[rVV10] GaInSTe in No. 164, -1.5% biaxial strain in the (0001) plane: min. optical phonon freq. at Γ (imag. as negative) = 18.92 cm-1
[SevenNet-0+D3(BJ) (machine-learned potential)] dehydroxylated pyrophyllite (Al2Si4O11) in P-1, +1.5% biaxial strain in the (001) plane: min. optical phonon freq. at Γ (imag. as negative) = 84.65 cm-1